First-principles data

diamond-cubic Ge [Fd-3m], As on Ge's site next to a vacancy of Ge, in its lowest form at each charge
functional: DFT-HSE06
minimum eigenvalue of the elastic dipole tensor P(q = -2), electron chemical potential at the VBM (positive for a defect that expands the host): -14.1 eV
middle eigenvalue of the elastic dipole tensor, charge state -2, E_F at the valence band maximum (positive for lattice expansion): -5.5 eV
P_1 in the -2 charge state for E_F = E_v (elastic dipole principal values ordered P_1 ≥ P_2 ≥ P_3, positive for dilatation of the crystal): -3.3 eV

monoclinic hafnium(IV) oxide [P2_1/c], tantalum incorporated on the hafnium sublattice neighboring an interstitial nitrogen atom, minimum-energy configuration at every charge state
functional: DD-r²SCAN
remark: the pair may not be bound; the supercell may bias an open shell's anisotropy; not checked against measurements
minimum eigenvalue of the elastic dipole tensor P(q = +3), electron chemical potential at the VBM (positive for a defect that expands the host): -4.8 eV
middle eigenvalue of the elastic dipole tensor, charge state +3, E_F at the valence band maximum (positive for lattice expansion): 3.6 eV
P_1 in the +3 charge state for E_F = E_v (elastic dipole principal values ordered P_1 ≥ P_2 ≥ P_3, positive for dilatation of the crystal): 8.3 eV

zinc telluride, aluminum incorporated on the zinc sublattice neighboring an interstitial hydrogen atom, minimum-energy configuration at every charge state
functional: DFT-r2SCAN
remark: not checked against measurements
minimum principal component of the elastic dipole tensor for q = 0 (positive = expansive): 0.3 eV
second-largest principal component of the elastic dipole tensor for charge state 0 (positive if the defect expands the lattice): 2.1 eV
largest principal value of the elastic dipole tensor in charge state 0 (positive for lattice expansion): 2.1 eV

gallium mononitride, lithium incorporated on the gallium sublattice neighboring sulfur incorporated on the nitrogen sublattice, minimum-energy configuration at every charge state
functional: HSEsol
remark: not checked against measurements
minimum principal component of the elastic dipole tensor for q = 0 (positive = expansive): 11.6 eV
second-largest principal component of the elastic dipole tensor for charge state 0 (positive if the defect expands the lattice): 15.7 eV
largest principal value of the elastic dipole tensor in charge state 0 (positive for lattice expansion): 16.9 eV

CuAu-I ordered InGaAs2 [P-4m2], Be on Ga's site next to Te on As's site, an ordered alloy, in its lowest form at each charge
functional: DD-r²SCAN
remark: not checked against measurements
minimum principal component of the elastic dipole tensor for q = 0 (positive = expansive): -0.9 eV
second-largest principal component of the elastic dipole tensor for charge state 0 (positive if the defect expands the lattice): 0.0 eV
largest principal value of the elastic dipole tensor in charge state 0 (positive for lattice expansion): 0.9 eV

4H-carborundum [P6_3mc], oxygen incorporated on the carbon sublattice neighboring sulfur incorporated on the carbon sublattice, minimum-energy configuration at every charge state
functional: DFT-r2SCAN
remark: not checked against measurements
minimum eigenvalue of the elastic dipole tensor P(q = +2), electron chemical potential at the VBM (positive for a defect that expands the host): 3.0 eV
middle eigenvalue of the elastic dipole tensor, charge state +2, E_F at the valence band maximum (positive for lattice expansion): 11.8 eV
P_1 in the +2 charge state for E_F = E_v (elastic dipole principal values ordered P_1 ≥ P_2 ≥ P_3, positive for dilatation of the crystal): 31.7 eV

indium monophosphide, interstitial hafnium atom, most stable configuration on the diffusion path
functional: DFT-PBEsol
remark: the same calculation in r2SCAN missed its lab check
minimum eigenvalue of the elastic dipole tensor P(q = +2), electron chemical potential at the VBM (positive for a defect that expands the host): 9.6 eV
middle eigenvalue of the elastic dipole tensor, charge state +2, E_F at the valence band maximum (positive for lattice expansion): 12.4 eV
P_1 in the +2 charge state for E_F = E_v (elastic dipole principal values ordered P_1 ≥ P_2 ≥ P_3, positive for dilatation of the crystal): 13.4 eV

bixbyite yttrium sesquioxide, calcium incorporated on the yttrium sublattice neighboring silicon incorporated on the yttrium sublattice, minimum-energy configuration at every charge state
functional: DFT-HSE06
remark: the pair may not be bound; not checked against measurements
minimum eigenvalue of the elastic dipole tensor P(q = -2), electron chemical potential at the VBM (positive for a defect that expands the host): -2.6 eV
middle eigenvalue of the elastic dipole tensor, charge state -2, E_F at the valence band maximum (positive for lattice expansion): -0.5 eV
P_1 in the -2 charge state for E_F = E_v (elastic dipole principal values ordered P_1 ≥ P_2 ≥ P_3, positive for dilatation of the crystal): 15.1 eV